Calculated properties

SrLaAg2As2 [P-3m1] was studied in DFT-PBEsol, where its ρ(300 K) equals 61.2 μΩ cm.